formula, space group, case, method, remark, result
Pb2MgS3, P-3m1, -, PBEsol, -, cell volume per atom 22.9 Å^3/atom
BaNb2O6, C2/m, -1.6% [001] uniaxial strain, HSE06, -, lowest zone-centre optic mode frequency (negative when imaginary) 83.50 cm⁻¹
Pt3AuAl8, Pm-3m, -, PBEsol, -, N(E) within ~0.4 eV of EF 0.368 states/eV per atom
ScB4N5, I-4m2, -, PBEsol, -, lowest zone-centre optic mode frequency (negative when imaginary) 41.44 cm⁻¹
Mg4HgO5, I4/m, -, LAK, -, heat of formation -2.31 eV atom⁻¹
infinite-layer CaCuO2, -, -0.75% [110] uniaxial strain, PET-MAD-S 1.6 (machine-learned potential), -, total energy per atom referenced to zero strain 0.704 meV per atom; uniaxial tensile stress (negative in compression) -2.572 GPa
HfTiCo2W2, Imm2, -, r2SCAN+rVV10, -, N(E) within ~0.2 eV of EF 1.123 states/eV per atom
LuBiV2O8, I-4, -, r2SCAN-L, doubtful, electron band mass 2.57 m0
ZrSn3O8, Pmmm, -, evGW@r2SCAN, -, calculated smallest direct gap 3.954 eV
CsKAgSb, Ama2, -, PET-OMAD-S (machine-learned potential), -, heat of formation -0.36 eV atom⁻¹
Cs2RuO2Cl4, I4/mmm, -, GW (G0W0@r2SCAN), -, calculated smallest direct gap 4.342 eV
BaCaPd, P21/m, -, HISS, -, lowest zone-centre optic mode frequency (negative when imaginary) 57.15 cm⁻¹
CrSeTe, P3m1, -, r2SCAN+rVV10, -, N(E) within ~0.2 eV of EF 0.432 states/eV per atom; mean Fermi velocity ⟨vF⟩ 5.389 10⁵ m/s; spin polarization near EF 39.01 %; maximum local spin moment 2.869 Bohr magnetons
BaCaMg, I4mm, under biaxial strain of +2% in the (110) plane, r2SCAN, -, out-of-plane strain ε⊥ for the (110) orientation -0.796 %
MnRe3Ga4Si4, I4mm, -1.5% [110] uniaxial strain, PET-MAD-S 1.6 (machine-learned potential), -, lowest zone-centre optic mode frequency (negative when imaginary) 104.5 cm⁻¹
MgPb2Sn2Se5, Imm2, -, PBEsol, -, cell volume per atom 26.2 Å^3/atom